{"formula": "Ba6TlTe2I3", "sg": "No. 12", "xc": "r2SCAN+rVV10", "Tl 6s orbital occupancy per atom": 1.7, "occupied Tl 6s band centre relative to E_F [eV]": -5.82, "Tl 6p orbital occupancy per atom": 4.0, "occupied Tl 6p band centre relative to E_F [eV]": -0.18, "Ba 5p orbital occupancy per atom": 6.0, "occupied Ba 5p band centre relative to E_F [eV]": -14.56}
{"formula": "C13H23BrO", "sg": "P21", "xc": "r2SCAN+rVV10", "avg. Bader charge (C) [e]": 0.05, "avg. Bader charge (H) [e]": 0.03, "avg. Bader charge (O) [e]": -1.15, "avg. Bader charge (Br) [e]": -0.24}
{"formula": "PtBiSr2O6", "sg": "No. 12", "xc": "r2SCAN meta-GGA", "formation enthalpy [eV/atom]": -1.80}
{"formula": "Ga4InPt3Sr2", "sg": "No. 115", "xc": "r2SCAN meta-GGA", "reflectance at 450 nm [%]": 55, "reflectance at 550 nm [%]": 59, "reflectance at 633 nm [%]": 64, "reflectance at 650 nm [%]": 64}